Calculated properties

Task: estimate the r²SCAN-D4//ωB97X-D3(BJ) result for the gas-phase dissociative electron attachment e⁻ + P(OH)(OiPr)2 → P(OH)(OiPr)⁻ (as loosely held pieces) + OiPr (remark: not checked against measurements; a ground state's spin is unsure).
Answer: minimum energy thermochemically required for the reaction at 0 K 3.07 eV

Task: estimate the HSE06 on r²SCAN geometries result for an O atom (bonded to 1 In and 2 Ga; to 1 In and 1 Ga without the defect; 2.52 Å from the defect) at an O vacancy holding one H (charge -1; as H on metal; the missing O was bonded to 4 Ga; nearest metals Ga at 1.4 Å, Ga at 1.8 Å, Ga at 2.3 Å, Ga at 2.5 Å and Ga at 3.3 Å) in amorphous In-Ga oxide (In:Ga = 1:5) (remark: such values missed their lab check; a learned potential made the glass; it may ionize in a larger cell; metals trap two of the electrons, and in HSE06 such forms are almost never as stable as charge +1).
Answer: ¹⁷O NMR quadrupolar coupling parameter C_Q 6.49 MHz

Q: What does G0W0 from r²SCAN + r²SCAN relaxation energies give for the Rh_{Al} defect in luzonite AlGa3As4 (#215) (an ordered alloy) (remark: less sure for a partly filled d or f shell; a lower state may be missing; a charge may not be stable; a doubtful quasiparticle; not converged with the cell's size; not checked against measurements)?
A: The (+1/0) charge transition level above the VBM is 0.73 eV.

Task: estimate the HSE06 on r²SCAN geometries result for an O atom (bonded to 2 Ga and 1 Zn; to 2 Ga and 2 Zn without the defect; 3.10 Å from the defect) at interstitial H (charge -1; as H on metal; nearest metals In at 1.8 Å, Ga at 1.9 Å, Ga at 2.7 Å, Ga at 3.2 Å and In at 3.2 Å) in a-InGaZnO (In:Ga:Zn = 2:1:1) (remark: such values missed their lab check; a learned potential made the glass; the structure isn't a minimum in HSE06; usually not the lowest form at this charge; includes a lasting rearrangement of the glass).
Answer: ¹⁷O NMR quadrupolar coupling parameter C_Q 5.07 MHz

Task: estimate the transition-state theory with Eckart tunneling on PBE0-D3(BJ)//ωB97X-D3(BJ) result for the gas-phase protolysis BF2CH3 + HF → BF3 + CH4 (remark: the same calculation in ωB97M-V missed its lab check on rates).
Answer: log10(k_∞/cm³ molecule⁻¹ s⁻¹) at 100 °C -27.1, log10(k_∞/cm³ molecule⁻¹ s⁻¹) at 200 °C -24.4, log10(k_∞/cm³ molecule⁻¹ s⁻¹) at 300 °C -22.6 and log10(k_∞/cm³ molecule⁻¹ s⁻¹) at 400 °C -21.2

Task: estimate the r²SCAN molecular dynamics result for the recoil ejection of SiBr3 from the surface of bromine-modified silicon (100) (starting surface: clean, p(2×2) asymmetric dimers, amount added: 13.5 atoms/nm²) (kick along the outward normal to the group SiBr3 as a whole, which has 1 Si-Si bond to the surface and whose Si lies 2.04 Å below the highest atom, 1.18 nm² cell at 0 K, one trajectory after a recoil of 2.562 eV, the departing fragment being the kicked atoms with any ligands that hung on them, less any that have broken away).
Answer: fragment magnetic moment from atomic-sphere integration, t = 39.58 fs 0.00 μ_B, fragment magnetic moment from atomic-sphere integration, t = 83.3 fs 0.00 μ_B, fragment magnetic moment from atomic-sphere integration, t = 146.89 fs 0.00 μ_B, fragment magnetic moment from atomic-sphere integration, t = 337.68 fs 0.10 μ_B, fragment magnetic moment from atomic-sphere integration, t = 476.79 fs 0.09 μ_B and fragment magnetic moment from atomic-sphere integration, t = 596.03 fs 0.11 μ_B

Q: What does ωB97M-V/SMD//B3LYP-D4 give for the wet-chemical oxidation of the Si-H bond in a SiH2(GeH3)-H cluster representing SiGe by aqueous ClO⁻ (3 further explicit waters, etchant at 1 mol/L, multistep oxidation) (remark: this method missed its lab check; only the oxidant's O transfer was searched, and its Cl transfer may be much faster)?
A: The gas-phase ΔE_el part of the activation Gibbs energy at 25 °C is -6.5 kJ mol⁻¹, the implicit solvation term in ΔG‡ (25 °C) is 51.7 kJ mol⁻¹, the ZPE contribution to ΔG‡ at 25 °C is 1.9 kJ mol⁻¹, the ΔH_therm contribution to ΔG‡(25 °C) is 1.6 kJ mol⁻¹ and the entropic contribution (−TΔS‡) to the Gibbs free energy of activation at 25 °C is 44.7 kJ mol⁻¹.

Q: What does r2SCAN give for beryllium telluride (#216) (in tension along [100], other stresses relaxed) (remark: past the first instability in r2SCAN)?
A: The Cauchy stress at 45% tensile strain is 25.4 GPa, the Cauchy stress at 47.5% tensile strain is 25.5 GPa, the Cauchy stress at 50% tensile strain is 25.2 GPa and the Cauchy stress at 52.5% tensile strain is 24.9 GPa.